At the PBE0-D3(BJ)//ωB97X-D3(BJ) level, the gas-phase ion-pair formation e⁻ + TiCp → Ti⁺ + Cp⁻ + e⁻ (remark: not checked against measurements; a ground state's spin is unsure) shows a minimum energy thermochemically required for the reaction at 0 K of 8.47 eV.

At the B2GP-PLYP-D3(BJ)//ωB97X-D3(BJ) level, the gas-phase ion-pair formation e⁻ + ZnCl2(py) → ZnCl(py)⁺ + Cl⁻ + e⁻ (py: pyridine) (remark: not checked against measurements) shows a minimum energy thermochemically required for the reaction at 0 K of 6.75 eV.